Calculated properties

Crystal  System  Theory  Remark  Result
sinoite (disilicon dinitride oxide)  phosphorus substituting for silicon, energetically preferred configuration in each charge state  r²SCAN  not checked against measurements  defect relaxation volume in charge state +1 at E$_F$ = E$_{VBM}$ -8.3 Å^3; relaxation volume in charge state +1 with the Fermi level at the conduction band minimum 2.3 Å^3; rate of change of the formation energy with equibiaxial tensile strain in (001), charge +1, Fermi level at the top of the valence band 123 meV/%; ∂E$_{form}$/∂ε for [100] uniaxial loading with free lateral relaxation, tensile strain positive, charge +1, Fermi energy at the VBM 59 meV/%
polar orthorhombic (Pca21) Hf0.5Zr0.5O2 with Bi on 18.8% of the cation sites and compensating vacancies on 4.69% of the O sites  stress-free, one quasi-random Hf13Zr13Bi6O61 cell  DFT-LDA  not checked against measurements  lattice parameter a 5.251 angstrom; lattice parameter b 5.080 angstrom; unit-cell edge c 5.105 angstrom